Calculated properties

Within HSE06+D3(BJ)//r²SCAN+rVV10, the Re_4 cluster on α-cristobalite SiO2(101) (2.4 OSiMe3/nm², 2.4 OH/nm²) (unreacted with the surface) (remark: the same calculation in r2SCAN+rVV10 missed its lab check; may include a change of the surface itself; an atom lies within the surface; a lower flat form between the capping groups may have been missed; rests on an intact structure that is metastable against reacting with the surface; the program warned about an electronic state; the flat form may be barely stable, or a saddle; the flat form isn't level) is found to have an energy of the heaped or upright form less the flat-lying form of -1.16 eV.
Within r²SCAN+rVV10, a 3-atom Re cluster on the bare TaC(100) surface (unreacted with the surface) (remark: this method missed its lab check) is found to have an energy of the heaped or upright form less the flat-lying form of 2.58 eV.
Within rev-vdW-DF2, a cluster of 3 Ta atoms on the clean β-Si3N4(0001) surface (unreacted with the surface) (remark: the same calculation in r2SCAN+rVV10 missed its lab check; rests on an intact structure that is metastable against reacting with the surface; the surface is metastable, as it has a lower form) is found to have an energy of the heaped or upright form less the flat-lying form of 3.81 eV.
Within DFT-PBEsol, an adsorbed Fe5 cluster on otherwise adsorbate-free wurtzite ZnO(10-10) (unreacted with the surface) (remark: the same calculation in r2SCAN+rVV10 missed its lab check) is found to have an energy of the heaped or upright form less the flat-lying form of -0.17 eV.
Within rev-vdW-DF2, a cluster of 6 Pd atoms on adsorbate-free Si(100) in the p(2×2) buckled-dimer reconstruction (unreacted with the surface) (remark: the same calculation in r2SCAN+rVV10 missed its lab check; an atom lies within the surface; a larger cell may hold a lower, longer shape; rests on an intact structure that is metastable against reacting with the surface; the flat form isn't level) is found to have an energy of the heaped or upright form less the flat-lying form of 0.43 eV.
a 5-atom Sn cluster on Rh(111) (unreacted with the surface) was studied in DFT-PBEsol (remark: the same calculation in r2SCAN+rVV10 missed its lab check), where its energy of the heaped or upright form less the flat-lying form equals 1.78 eV.
a 2-atom W cluster on bare monoclinic WO3(001) (unreacted with the surface) was studied in r²SCAN+rVV10 (remark: this method missed its lab check; an atom lies within the surface; may include a change of the surface itself; rests on an intact structure that is metastable against reacting with the surface), where its energy of the heaped or upright form less the flat-lying form equals -0.02 eV.
Within rev-vdW-DF2, a 2-atom Fe cluster on the bare GaAs(110) surface (unreacted with the surface) (remark: the same calculation in r2SCAN+rVV10 missed its lab check; an atom lies within the surface; rests on an intact structure that is metastable against reacting with the surface; the flat form isn't level) is found to have an energy of the heaped or upright form less the flat-lying form of 0.14 eV.
a 6-atom Zn cluster on monolayer MoTe2 (unreacted with the surface) was studied in DFT-PBEsol (remark: the same calculation in r2SCAN+rVV10 missed its lab check; a larger cell may hold a lower, longer shape), where its energy of the heaped or upright form less the flat-lying form equals -0.06 eV.
Au_4 on hydroxylated monoclinic HfO2(-111), terminal OH density 2.3 nm⁻², bridging OH density 2.3 nm⁻² (unreacted with the surface) was studied in r²SCAN+rVV10 (remark: this method missed its lab check), where its energy of the heaped or upright form less the flat-lying form equals 0.56 eV.
the Al_5 cluster on a 1T-HfS2 monolayer (unreacted with the surface) was studied in rev-vdW-DF2 (remark: the same calculation in r2SCAN+rVV10 missed its lab check), where its energy of the heaped or upright form less the flat-lying form equals 0.13 eV.
the Co_6 cluster supported on bare rutile TiO2(110) (unreacted with the surface) was studied in HSE06+D3(BJ)//r²SCAN+rVV10 (remark: the same calculation in r2SCAN+rVV10 missed its lab check; another search's cluster is lower in this method; the program warned about an electronic state; depends on the slab's thickness), where its energy of the heaped or upright form less the flat-lying form equals 0.60 eV.
Mn_4 on TiN(111):F, with F in all sites of the next N layer (unreacted with the surface) was studied in DFT-PBEsol (remark: the same calculation in r2SCAN+rVV10 missed its lab check; rests on an intact structure that is metastable against reacting with the surface; an idealized termination), where its energy of the heaped or upright form less the flat-lying form equals -0.67 eV.
a cluster of 5 Sb atoms on adsorbate-free Ge(100) in the p(2×2) buckled-dimer reconstruction (unreacted with the surface) was studied in rev-vdW-DF2 (remark: the same calculation in r2SCAN+rVV10 missed its lab check; may include a change of the surface itself), where its energy of the heaped or upright form less the flat-lying form equals 0.13 eV.
Within r²SCAN+rVV10, 5-atom magnesium cluster on the (111) surface of silver (unreacted with the surface) (remark: this method missed its lab check) is found to have an energy of the heaped or upright form less the flat-lying form of 0.44 eV.
Within HSE06+D3(BJ)//r²SCAN+rVV10, the Fe_4 cluster on a 1T-PtSe2 monolayer (unreacted with the surface) (remark: the same calculation in r2SCAN+rVV10 missed its lab check; rests on an intact structure that is metastable against reacting with the surface; the flat form isn't level) is found to have an energy of the heaped or upright form less the flat-lying form of 0.18 eV.
Bi_3/(2×1)-O/Mo(110) (θ_O = 0.5 ML, O at 3-fold hollow sites) (unreacted with the surface) was studied in r²SCAN+rVV10 (remark: this method missed its lab check), where its energy of the heaped or upright form less the flat-lying form equals 2.02 eV.